1. ZrTi4Co (P4/mmm), (110) surface, 8.3 Å film: DFT (LDA) (remark: doubtful: it includes the strain energy of another functional's geometry) surface energy 2.11 J/m2